Simulation summary

crystal & symmetry & system & functional & remark & result \\
\hline
Ge$_2$Si$_3$ & R$\bar{3}$m & - & DFT-PBEsol & - & a 3.903 Å; c-axis lattice parameter 47.81 Å; density 3.624 g/cm^3; average distance from each atom to its closest neighbor 2.382 Å \\
ScInAlN3 & P3m1 & -0.75% uniaxial strain along [11-20] & MACE-MPA-0 (machine-learned potential) & - & strain energy E$_s$ 0.570 meV per atom; σ$_{uniaxial}$ (tensile > 0) -2.227 GPa \\
Mo$_2$S$_2$SeTe & P3m1 & (0001) biaxial strain, ε$_∥$ = +3%, ε$_⊥$ = 0 & HSE06@PBE & - & calculated energy band gap 0.68 eV \\
Al$_2$GaN$_4$Sc & Pm & (010) biaxial strain, ε$_∥$ = +4.5%, ε$_⊥$ = 0 & DFT-PBEsol & - & average distance from each atom to its closest neighbor 1.973 Å; minimum distance from Al to its nearest neighbors 1.939 Å; maximum distance from Al to its first-shell neighbors 2.027 Å \\
Al2BN3 & P3m1 & at 8 GPa & DFT-r2SCAN & - & m$_h$* (harmonic average over directions) 0.822 m0 \\
InLiTe$_2$ & Imma & - & DFT-PBEsol & - & bulk modulus B 40 GPa \\
Pb2ZrRuO6 & P4/mmm & - & DFT-PBEsol & doubtful: it includes the strain energy of another functional's geometry & formation energy per atom -1.89 eV per atom \\
Bi$_2$GaTl & P4/mmm & -1.6% uniaxial strain parallel to [100] & DFT-PBEsol & doubtful & average band velocity magnitude at E$_F$ 6.366 10⁵ m/s; strain energy E$_s$ -0.685 meV per atom \\
TaIrO4 & P21/c & - & DFT-PBE & - & formation energy per atom -1.71 eV per atom \\
anti-Ruddlesden–Popper Bi$_2$Ca$_4$O & - & - & DFT-r2SCAN & - & C33 87.27 GPa; C44 28.41 GPa; VRH Poisson's ratio 0.222; longitudinal sound speed in the polycrystalline material 4.226 km/s; S-wave velocity of the polycrystalline material 2.526 km/s; Debye temperature from elastic wave velocities 278.9 K \\
Mn$_2$P$_2$S$_3$Se$_3$ & R3 & (0001) biaxial strain, ε$_∥$ = +1%, ε$_⊥$ = 0 & r2SCAN+rVV10 & - & magnetic moment per atom 0.00 μB per atom \\
GaInS$_2$ & R3m & (0001)-plane biaxial strain: -1% & PBE+D3(BJ) & - & average electron effective mass 0.17 m0 \\
GeMgO$_2$ & Amm2 & external pressure of 5 GPa & DFT-PBEsol & - & average volume per atom 11.0 Å³ per atom \\
MoO$_{12}$W$_3$ & P4 & - & DFT-HSE06 & - & calculated lowest direct bandgap 1.842 eV \\
CuIrNi & I4mm & external pressure of 3 GPa & DFT (LDA) & - & calculated energy band gap 0.00 eV \\
CGe$_2$Si$_2$Sn & Imm2 & - & optB86b-vdW & - & electronic DOS in a window of about ±0.2 eV centered on the Fermi energy 0.234 states/eV per atom \\
IrNiSi$_2$Ti$_2$ & P2$_1$/m & - & DFT-PBE & - & a 6.231 Å; b-axis length 3.757 Å; c-axis lattice parameter 7.162 Å; density 7.979 g/cm^3; average distance from each atom to its closest neighbor 2.433 Å; β (conventional cell) 90.40 ° \\
NaI & Pm-3m & - & DFT-r2SCAN & - & m$_h$* (harmonic average over directions) 0.763 m0 \\
AlFe$_3$H & Pm$\bar{3}$m & - & DFT-PBEsol & - & density 6.761 g/cm^3; average distance from each atom to its closest neighbor 1.968 Å; a 3.635 Å; average distance from the H site to its 6 nearest neighbors 1.817 Å \\
AlGa$_2$InSb$_4$ & Pm & - & DFT (LDA) & - & bulk modulus B 54 GPa \\
Ge$_3$O$_8$Sn & C2/m & at the lattice parameters of SnSi$_3$O$_8$ & HSEsol & - & calculated lowest direct bandgap 4.771 eV \\
Co$_{11}$Ru & Pmm2 & - & MACE-MPA-0 (machine-learned potential) & - & lowest zone-centre optic mode frequency (negative when imaginary) 75.33 cm^-1 \\
AlGaMgO$_4$ & Imma & - & PBE+D4 & - & m$_h$* (harmonic average over directions) 1.647 m0 \\
Bi$_2$Te$_3$ & - & nanosheet & DFT-PBEsol & - & ionization energy 5.39 eV \\